First-principles data

hydroxylated anatase TiO2(001), with 4.7 terminal OH per nm², surface Ti atom (bonded to 4 O, and to O of the adsorbate; 1.5 Å below the adsorbate-free surface's top heavy atom) beside the adsorbed product of the step OH* + tBuOH → OtBu* + H2O, coverage 0.78 per nm² / HSE06 ΔSCF on r2SCAN+rVV10 geometries (remark: the real surface's full reconstruction is left out; its calibration, in a metal, may not carry over; the product may have lower forms; less sure for a transition metal in a compound) / core-level Ti 2p3/2 binding energy (from the vacuum level of the adsorbate-free surface, calibrated to one measured line) 463.36 eV